First-principles data

Task: estimate the DFT (r2SCAN) result for cubic CuRhDy2 (Fm-3m).
Answer: room-temperature resistivity 16 μΩ·cm

Task: estimate the Boltzmann equation in PET-MAD, on a structure that the potential relaxed and DFT didn't result for K4SnO4 (C2/c) (temperature: 300).
Answer: isotropic average of the lattice thermal conductivity κl at 300 K from MLP-based BTE calculations 1.12 W/m-K, lattice contribution to the thermal conductivity at 300 K, maximum over all directions (Boltzmann transport, machine-learnt potential) 1.17 W/m-K, LTC in the most thermally resistive direction at 300 K from the phonon Boltzmann equation with MLIP force constants 1.05 W/m-K, κph anisotropy ratio (max/min, 300 K, MLFF + BTE) 1.12, average lattice thermal conductivity without isotope scattering at 300 K from the Boltzmann transport equation with a machine-learned interatomic potential 1.13 W/m-K and mode-averaged relative phonon linewidth ⟨Γ/ω⟩ (MLFF + BTE, 300 K) 6.30 %